DFT results

We ran r2SCAN+rVV10 on In₂GaTe₄ [I-42m] and found that its In 5s electron count per atom (filled states) is 1.3, its normalized first moment of the occupied In 5s projected density of states about EF is -6.08 eV, its In 5p electron count per atom (filled states) is 1.6, its Ga 4s electron count per atom (filled states) is 1.2, its normalized first moment of the occupied Ga 4s projected density of states about EF is -8.03 eV and its Ga 4p electron count per atom (filled states) is 1.9.
We ran r2SCAN on YbAgF₄ [I4/mcm] and found that its F 2p electron count per atom (filled states) is 5.6 and its mean energy of the filled fluorine 2p states measured from the valence band edge is -4.14 eV.
When K₅H₃F₂ [C2/m] is calculated with r2SCAN, the K 3p electron count per atom (filled states) is 6.0, the mean energy of the filled potassium 3p states measured from the valence band edge is -12.78 eV, the H 1s electron count per atom (filled states) is 1.6, the mean energy of the filled hydrogen 1s states measured from the valence band edge is -0.35 eV, the F 2p electron count per atom (filled states) is 5.8 and the mean energy of the filled fluorine 2p states measured from the valence band edge is -3.24 eV.
When GeSbTe [Pnna] is calculated with r2SCAN+rVV10, the Ge 4s electron count per atom (filled states) is 1.4, the mean energy of the filled germanium 4s states measured from the valence band edge is -8.95 eV, the Ge 4p electron count per atom (filled states) is 2.6, the Sb 5s electron count per atom (filled states) is 1.7, the mean energy of the filled antimony 5s states measured from the valence band edge is -8.71 eV and the Sb 5p electron count per atom (filled states) is 3.1.